{"formula": "cadmium mercury zinc selenide CdHgZnSe3", "sg": "Imm2, No. 44", "xc": "HSE06@PBE", "calculated minimum direct band gap [eV]": 0.999}
{"formula": "potassium yttrium gold chloride K2YAuCl6", "sg": "Fm-3m, No. 225", "xc": "SevenNet-0 (machine-learned potential)", "E_f [eV per atom]": -1.7}
{"formula": "chromium nickel phosphide CrNiP2", "sg": "P-3m1, No. 164", "xc": "PET-OMat-S (machine-learned potential)", "bulk modulus [GPa]": 160}
{"formula": "MnFeCo intermetallic", "sg": "I4mm, No. 107", "case": "-1% [110] uniaxial strain", "xc": "BLYP", "remark": "doubtful", "mean atomic volume [Å^3/atom]": 11}